| Compound | System | Functional | Remark | Result |
|---|---|---|---|---|
| 2,2,6,6-tetramethyl-3,5-heptanedione (enol) adsorbed on amorphous SiO2 with 4.1 Si-CH3 per nm² | coverage 0.34 per nm², reacted: C12H23O2 (with CH3 from the surface, on Si) | r2SCAN+rVV10 | not checked against measurements; one small patch, and a learned potential made the glass; other products may be lower | reactive adsorption energy from the gas (negative if exothermic) -1.21 eV |
| polar Pca2₁ phase of ZrO₂ with 12.5 cat.% Ce | (001) film, -2% biaxial strain, Zr₂₈Ce₄O₆₄ SQS cell, single domain, axis 1 = long axis, axis 3 ∥ P (fluorite reference) | r2SCAN+rVV10 | not checked against measurements | elastic constant C44 85 GPa; elastic constant C55 88 GPa; elastic constant C66 128 GPa |